We ran r²SCAN (VASP, relaxed) on B for Si in the film (site 10, with 5 Ti, 2 Ge and 2 Si as neighbours) at a contact of amorphous Ti0.33(Si,Ge)0.67 on Si0.5Ge0.5, sample 3 and found that its E_seg (bulk → site) is -0.302 eV, its electron SBH shift is 0.0024 eV and its volume change on adding the dopant is -5.32 Å3. When As for Si in plane 2 (site 4, with 1 Ti and 4 Si as neighbours) at a contact of amorphous Ti0.50Si0.50 on Si, sample 15 is calculated with HSE06 + SOC, the E_seg (bulk → site) is -0.57 eV and the electron SBH shift is -0.318 eV. When Se_Si on the film side of the a-Ti0.50(Si,Ge)0.50/Si0.5Ge0.5 interface (sample 14, site 4, coordination: 4 Ti + 2 Ge) is calculated with r²SCAN (VASP, relaxed), the E_seg (bulk → site) is -2.17 eV, the electron SBH shift is 0.0981 eV and the volume change on adding the dopant is 5.37 Å3. We ran HSE06 + SOC on substitutional In on Si site 1 of plane 4, with 4 Si nearest neighbors, in sample 1 of an amorphous Pt0.50Si0.50 contact to Si and found that its E_seg (bulk → site) is -0.253 eV and its electron SBH shift is -0.0111 eV.